DFT results

Cu2Ba3K2Sb2S10 (space group C2/m, no. 12) / r2SCAN with spin–orbit coupling / r2SCAN-calculated gap including spin-orbit effects 1.46 eV
BaCaSe2 (space group R3m) / r2SCAN with spin–orbit coupling / r2SCAN-calculated gap including spin-orbit effects 2.30 eV